Simulation summary

When Zn3InAlO6 (space group R3m) (+2% uniaxial strain along [0001]) is calculated with PET-MAD-S 1.6 (machine-learned potential), the volume is 11.5 Å³ per atom.